Simulation summary

low-density amorphous InGaZnO4 (5.53 g/cm³), O atom (bonded to 1 In and 2 Ga; 3.73 Å from the defect) at interstitial H (charge -1; as H on metal; nearest metals Zn at 1.6 Å, Zn at 1.7 Å, Zn at 2.9 Å, Zn at 3.1 Å and In at 3.3 Å)
functional: LAK on r2SCAN geometries
remark: such values missed their lab check; a learned potential made the glass; usually not the lowest form at this charge
¹⁷O C_Q: 4.87 MHz